Computed values

Crystal; Symmetry; System; Method; Remark; ZPL (h⁺ capture at q = +2) [eV]; E_rel (h⁺ capture at q = +2) [eV]; Mean energy of the phonons coupled to hole capture by a centre of charge +2 [meV]; Lower bound on the Huang–Rhys factor S for hole capture in charge state +2; Classical activation barrier to radiationless hole capture at a centre of charge +2 [eV]; Luminescence peak if a centre of charge +2 captures a hole radiatively [eV]
α-O5V2; Pmmn; native vanadium interstitial; HSE06; further charges may be stable; 1.88; 0.84; 92; 9.1; 0.32; 1.04